{"compound": "amorphous-phase SiO2", "system": "reaction Si-O + H2S → Si-SH + H-O of one molecule with one Si-O bond, lowest identified by screening such bonds", "method": "r2SCAN on r2SCAN+rVV10 geometries", "remark": "barely checked against measurements; a learned potential made the glass; probably about 0.2 eV too low, to judge by coupled cluster on molecules", "transition-state energy (relative to the free gas and the empty glass) [eV]": 1.32}